HfLi₂S₄Zn (P-42m)
functional: BLYP
mean atomic volume: 22.9 Å^3/atom

NaAgC2 (P4/mmm)
functional: PBEsol+D3(BJ)
mean clamped-ion dielectric constant: 3.928
polarization-averaged long-wavelength refractive index: 1.982

M-EuO₄Ta, Cl-for-O substitution (3-fold site), 1/16 substitution
functional: HSEsol
total magnetization of the cell: 25 Bohr magnetons
largest single-site spin moment (m_max): 6.229 Bohr magnetons

ordered Ta₀.₈₁₂₅Nb₀.₁₈₇₅ (Amm2)
functional: HSEsol
density of states N(E) averaged over approximately E_F ± 0.4 eV: 1.093 states/eV per atom

AgGaPd₂, slab model of the (110) surface, ≈8 Å thick, Ag → Cu substitution at the outermost Ag sites
functional: DFT (PBEsol)
WF: 4.73 eV

Cr₂PdTe₆, neutral vacant Cr site in a sheet, 36 atoms per supercell
functional: HISS
remark: doubtful: the moment doesn't fit the electron count, so bands are partly filled on this k-mesh
computed energy of the lowest unoccupied state relative to the highest occupied state: 0.000 eV
total magnetization of the cell: 19.01 Bohr magnetons
largest single-site spin moment (m_max): 3.457 Bohr magnetons

Ruddlesden–Popper O₇Sr₃Ti₂ (I4/mmm), Ir-for-Sr substitution (9-fold site), 1/12 substitution
functional: r2SCAN meta-GGA
total magnetization of the cell: 1 Bohr magnetons
largest single-site spin moment (m_max): 0.539 Bohr magnetons

CdF₆MgRb₂ (Fm-3m)
functional: r2SCAN meta-GGA
unit-cell parameter a: 8.448 angstrom

Au₂SbSn₂ (Cmc2₁)
functional: PET-OMAD-S (machine-learned potential)
mean atomic volume: 26.2 Å^3/atom

MgHf2Ga9 (P4/mmm), Ta substituting for Hf, 1 in 8
functional: MS1
remark: doubtful: it includes the strain energy of another functional's geometry
substitution energy: 1.42 eV

GaLiPtZr (F-43m), neutral vacant Zr site, 32 atoms per supercell
functional: r2SCAN meta-GGA
average outward displacement of the defect's nearest neighbors: -0.471 angstrom
largest displacement magnitude among host-lattice atoms: 1.016 angstrom

Ti4IrAu (P4/mmm), (110) surface, 8.6 Å film
functional: vdW-DF-C09
WF: 3.69 eV

ordered MoSe₀.₅Te₁.₅ (Cm), freestanding sheet, 2L
functional: rVV10
remark: doubtful
orientationally averaged effective hole mass (harmonic average): 2.544 m_0

LiMnSb (P4/nmm), neutral Sb-on-Mn antisite, pure-element reservoirs, 24-atom supercell
functional: DFT (PBEsol)
defect formation enthalpy ΔH_f: 1.13 eV

Pt3Cu4 (I4/mmm), (100) surface, 6.8 Å film
functional: HSE06 hybrid DFT
computed bandgap energy: 0.00 eV

GeSiSn(010) surface (Imma), H-capped slab of thickness 6.3 Å
functional: r2SCAN meta-GGA
IP: 4.22 eV

HfIrWZr (F-43m)
functional: r2SCAN meta-GGA
mean atomic volume: 17.8 Å^3/atom

Ge₂O₅Zn (C2/c)
functional: HSE06 hybrid DFT
formation enthalpy: -1.69 eV per atom

BaO₈Si₂U (Cmcm), In-for-Si substitution, 1/4 substitution
functional: DFT (PBEsol)
unit-cell parameter a: 5.643 angstrom
unit cell dimension b: 17.61 angstrom
lattice constant c: 7.705 angstrom
⟨d_NN⟩ (dopant site, 4-fold coordination): 2.026 angstrom
change in average atomic volume: 6.324 %

Ni3GeSi (P-6m2), (11-20) surface, 11.4 Å film
functional: DFT (PBEsol)
density of states N(E) averaged over approximately E_F ± 0.2 eV: 0.538 states/eV per atom

GaLiSi(110) surface (F-43m), slab thickness = 22.6 Å
functional: HISS
computed minimum direct energy gap: 0.554 eV

Bi₂BrClO₂ (P4mm), freestanding sheet, 1L
functional: rev-vdW-DF2
computed minimum direct energy gap: 3.030 eV

AlAu₂Mg₃Y₃ (P-62m), neutral vacant Mg site, 27 atoms per supercell
functional: WC
density of states N(E) averaged over approximately E_F ± 0.4 eV: 0.659 states/eV per atom

InMnV₆ (Pm-3), neutral vacant In site, pure-element reservoirs, 32-atom supercell
functional: vdW-DF-cx
remark: doubtful: it includes the strain energy of another functional's geometry
defect formation enthalpy ΔH_f: 2.91 eV

ordered Ga₀.₈Al₀.₂As(100) surface (I-4), slab thickness = 9.0 Å
functional: DFT (PBEsol)
IP: 4.88 eV

Cu₄GaP₁₀ (R3m), neutral vacant Cu site (4-fold site), 30 atoms per supercell
functional: r²SCAN+SOC
density of states N(E) averaged over approximately E_F ± 0.4 eV: 0.420 states/eV per atom

FeLiMgO₃ (C2), Co-for-Fe substitution, 1/8 substitution
functional: r2SCAN meta-GGA
unit-cell parameter a: 5.029 angstrom
unit cell dimension b: 8.943 angstrom
lattice constant c: 2.962 angstrom
⟨d_NN⟩ (dopant site, 6-fold coordination): 2.036 angstrom
change in average atomic volume: -0.262 %

CoNi₂Te₂(010) surface (Ibam), slab thickness = 15.5 Å
functional: HISS
WF: 4.74 eV

Fe₄P₁₀Se₂Y (P1), large pair separation
functional: BEEF-vdW
remark: doubtful: it includes the strain energy of another functional's geometry
pair binding energy (negative = bound): 0.659 eV

Cu₇Ni₂(10-10) surface (P-31m), slab thickness = 7.5 Å
functional: DFT (PBEsol)
density of states N(E) averaged over approximately E_F ± 0.2 eV: 0.656 states/eV per atom

NbNi₂(100) surface (Cmcm), slab thickness = 7.8 Å
functional: HSE06 hybrid DFT
computed bandgap energy: 0.00 eV

S₈SnTi₂W (C2/m), neutral vacant Ti site, pure-element reservoirs, 36-atom supercell
functional: DFT (PBEsol)
defect formation enthalpy ΔH_f: 6.18 eV